Q: What does DFT-r2SCAN give for interstitial carbon at the Σ = 11 (113)[1-10] symmetrical tilt grain boundary in fluorite-type NiSi2 (1 solute atom per 0.72 nm²) (remark: not checked against measurements)?
A: The segregation energy of the most favorable segregation site, with respect to an interstitial site in bulk NiSi2 (negative for binding) is -2.16 eV.